Calculated properties

Cd3SeTe2 in C2/m / DFT-LDA / volume: 25.0 Å³ per atom
Cd2MgS4Zn in P3m1, P3m1 configuration, 20% heteroatomic pairs / DFT (PBE) (remark: doubtful: it includes the strain energy of another functional's geometry) / energy relative to the P3m1 order with 40% unlike pairs: -0.526 meV/atom
ordered ZnSe0.5S0.5 in P3m1, P3m1 configuration, 12% heteroatomic pairs / DFT (PBEsol) / volume: 20.8 Å³ per atom
stannite Cu2GeTe4Zn / PET-OMat-S (machine-learned potential) / lowest optical phonon at the zone centre (negative if imaginary): 51.21 cm⁻¹
Ba2PbTiO6 in Pmm2 / r2SCAN meta-GGA (remark: doubtful) / hole mass (harmonic mean over directions): 2.251 m_e
α-PbO2-type H2Mg, relaxed from Pca21 / DFT (PBEsol) (remark: without LO-TO splitting) / highest zone-center phonon frequency: 1454 cm⁻¹
ordered Ge0.7Si0.3 in R3m, uniaxially strained by +4.5% along [0001], zero transverse strain / Tersoff (force field) / energy relative to the unstrained cell: 22.34 meV/atom / uniaxial stress, positive in tension: 7.003 GPa
AgAuGa4 in Pmn21 / DFT (PBEsol) / longest distance from Au to its first shell of neighbours: 2.896 Å
MnTe2Zn in Cm, -0.75% biaxial strain parallel to (010) / DFT (PBE) / volume: 29.7 Å³ per atom
OPd in P42/mmc, cell parameters taken from NiO / DFT-LDA / lowest optical phonon at the zone centre (negative if imaginary): 160.4 cm⁻¹
AlSn in R-3m / r2SCAN meta-GGA (remark: doubtful: it includes the strain energy of another functional's geometry) / energy relative to the C2/m structure: 113.1 meV/atom
ordered Ge0.25Si0.75O2 in C2/m / r2SCAN meta-GGA / bulk modulus: 296 GPa